Simulation summary

* Ti_4/TiO2(110) (rutile, clean surface): r²SCAN+rVV10 (remark: depends on the slab's thickness; this method missed its lab check; reactions weren't searched for, so a lower one may exist) relative energy of the surface-bond-cleaving geometry versus the lowest-lying intact geometry -1.17 eV
* W_6 on clean C54 TiSi2(001): r²SCAN+rVV10 (remark: the thin slab distorts; the surface is metastable, as it has a lower form; this method missed its lab check; reactions weren't searched for, so a lower one may exist) relative energy of the surface-bond-cleaving geometry versus the lowest-lying intact geometry -3.33 eV
* a 3-atom Ni cluster on bare wurtzite ZnO(10-10): r²SCAN+rVV10 (remark: this method missed its lab check; reactions weren't searched for, so a lower one may exist) relative energy of the surface-bond-cleaving geometry versus the lowest-lying intact geometry -0.38 eV